Computed values

With LDA, we obtain for Sc2InGaO6 in R3, rhombohedral (+1.5% shear, axes [0001] and [11-20]) an electron effective mass of 0.48 mₑ.
Calculations on a 2D slab of copper aluminum telluride (εyy = +6%, other strain components zero, y in-plane and ⊥ shortest lattice vector) with PBEsol yield an electron effective mass of 0.21 mₑ.
With PBEsol, we obtain for a 2D slab of InCr3O4Cl4 an electron effective mass of 0.89 mₑ.
With PBEsol, we obtain for Sr2ZrHfO6 in I4/m, tetragonal an electron effective mass of 0.66 mₑ.
With PBEsol, we obtain for Sn3Zn2CdS3Se3 in P31m, trigonal an electron effective mass of 0.36 mₑ.
With PBE, we obtain for Ga3ScO6 in R32 an electron effective mass of 0.28 mₑ.
With LAK, we obtain for ZrSiC2 in R3m (at 7.5 GPa) an electron effective mass of 0.73 mₑ.
With PBEsol, we obtain for NaLiSb2Se4 in Pmm2, orthorhombic (+2% uniaxial strain parallel to [001]) (remark: doubtful: the gap is so narrow that the bands may be inverted) an electron effective mass of 0.05 mₑ.
With PBEsol, we obtain for KLaHf2O6 in Amm2, orthorhombic an electron effective mass of 0.68 mₑ.
With PBEsol, we obtain for ordered Cd0.5Zn0.5Te in P3m1, trigonal (under biaxial strain of -0.8% in the (0001) plane) an electron effective mass of 0.07 mₑ.
Calculations on ScGe2TaO6 in Pmm2, orthorhombic with PBEsol yield an electron effective mass of 0.45 mₑ.
With optB88-vdW, we obtain for ordered CdSe0.2Te0.8 in R3m, rhombohedral (under biaxial strain of -2.4% in the (0001) plane) an electron effective mass of 0.05 mₑ.